Compound & Symmetry & Case & Method & Remark & Ionization potential (IP) [eV] \\
\hline
Al2Ge2O7 & P21/c & (010) surface, 14.4 Å film & TASK & - & 8.2 \\
Zr₃HfS₈ & P2/m, monoclinic & two-dimensional crystal, 1 layer & MGGAC & - & 7.2 \\
CaBi2O4 & Fdd2 & (010) surface, 8.9 Å film & DFT (r2SCAN) & - & 5.1 \\
Zn₅SSe₂Te₂ & Cm, monoclinic & (010) slab, 4.1 Å film & DFT (PBEsol) & - & 5.6 \\
PbO & P6₃mc, hexagonal & two-dimensional crystal, 4 layers & rVV10 & doubtful & 4.2 \\
SrGe₂As₂ & - & two-dimensional crystal & DFT (r2SCAN) & - & 4.6 \\
RhKF₆ & - & thin (112̄0)-oriented layer, about 8 Å thick, with Br for the outermost F & DFT (r2SCAN) & - & 6.2 \\
Mg2Cd3STe4 & R3m & (11-20) surface, 8.9 Å film & vdW-DF-cx & - & 5.4 \\
PtSnS₂Te₂ & Imm2, orthorhombic & (110) slab, 10.8 Å film & DFT (r2SCAN) & - & 5.3 \\
2H-AlAgO₂ & - & (101̄0) slab, 5.0 Å film & AM05 & - & 5.2 \\
PtSn₂S₄Se₂ & - & neutral tin-site vacancy (VSn) (next to 3 S and 3 Se) in a sheet, 27-atom cell & DFT (r2SCAN) & doubtful & 6.2 \\
Sn2SSe2Te & Imm2 & (110) surface, 5.4 Å film & DFT (r2SCAN) & - & 4.8 \\
SnCd₂Cs₂Te₄ & C2/m, monoclinic & (010) slab, 4.6 Å film & hybrid DFT (HSE06) & - & 4.6 \\
Hf₃S₂Se₃Te & Cm, monoclinic & two-dimensional crystal, 2 layers & r2SCAN+D3(BJ) & - & 5.3 \\
Pb₂SSe & P4/nmm, tetragonal & (110) slab, 12.3 Å film & HSE03 & - & 4.7 \\
ThNa₂As₂ & P3̄m1, trigonal & (101̄1) slab, 10.3 Å film & hybrid DFT (HSE06) & - & 4.8 \\